rev-vdW-DF2 predicts that a bilayer of MoSiGeN4 (N-Si-N-Mo-N-Ge-N from the bottom) in AbBcBbA AbBcBbA stacking (anion positions in capital letters, lowest atomic plane first) (remark: not checked against measurements) has a relative energy with respect to AbBcBbA BcCaCcB stacking of 57.32 meV per unit cell, a van der Waals gap (distance between facing atomic planes) of 3.459 angstrom and a dipole potential step (upper vacuum relative to lower vacuum) of -1043.9 mV.
optB86b-vdW predicts that a bilayer of MoSiGeN4 (N-Si-N-Mo-N-Ge-N from the bottom) on WSi2N4 in AbBcBbA AbBcBbA stacking (site letters run upward, cations lowercase and anions uppercase, layers constrained to equal in-plane lattice constants) (remark: not checked against measurements) has a relative energy with respect to AbBcBbA BcCaCcB stacking of 61.65 meV per unit cell, a van der Waals gap (distance between facing atomic planes) of 3.478 angstrom and a dipole potential step (upper vacuum relative to lower vacuum) of -567.4 mV.